First-principles data

MoReS2Se2 (space group P-6m2) / PBE+D3(BJ) / ΔEf: -0.56 eV/atom
WMoS4 (space group P-3m1) / LDA (remark: doubtful: it includes the strain energy of another functional's geometry) / ΔEf: -1.06 eV/atom
CuAgI2 (space group P-4m2) / SevenNet-0+D3(BJ) (machine-learned potential) / ΔEf: -0.35 eV/atom
WSO6 (space group P4/mmm) / PBE / ΔEf: -0.90 eV/atom